crystal, space group, case, theory, remark, result
Hf4Pt2NiPdGe4, Cm, -, DFT-PBEsol, -, hole conductivity effective mass (directional harmonic mean) 0.453 mₑ; energy relative to the composition-weighted average of Hf2PtNiGe2 and Hf2PtPdGe2 in their R3m forms 1.677 meV/atom
B2GaIr5Mg2, P4/mbm, "In-on-Ga substitution, 1 in 4", DFT (LDA), doubtful: it includes the strain energy of another functional's geometry, substitution energy E_sub 1.42 eV
ZrCuAl2, C2/m, "Ta substituting for Zr (16-fold site), 1 in 9", DFT-HSE06, -, substitution energy E_sub 0.82 eV
HfMgO3, R-3, "(10-11) facet, 13.1 Å film", DFT-HSE06, -, surface formation energy 1.53 J/m²
Ti2Au2AlIn, Amm2, -, SG4, -, energy relative to the composition-weighted average of TiAuAl and TiAuIn in their P63/mmc forms 23.33 meV/atom
La2Pd3TiGe4, C222, "Pt substituting for Pd (5-fold site), 1 in 9", optB88-vdW, doubtful: it includes the strain energy of another functional's geometry, substitution energy E_sub -0.33 eV
Ca2Na3O6Ta, Fddd, "(001) facet, 9.8 Å film", DFT-PBEsol, -, ionisation energy 3.83 eV
Fe5GaGe2, I4/mmm, "neutral Fe vacancy (next to 8 Fe), 32-atom cell, from the pure elements", rev-vdW-DF2, doubtful: it includes the strain energy of another functional's geometry, formation enthalpy 1.81 eV